Computed values

| compound | functional | remark | helper's saddle energy on nitride [eV] |
|---|---|---|---|
| HF with added CF₃CO₂H (7000 Pa, 210 °C) | B3LYP-D3(BJ) | the pressure is the additive's, beside 1,000 Pa of HF | -0.45 |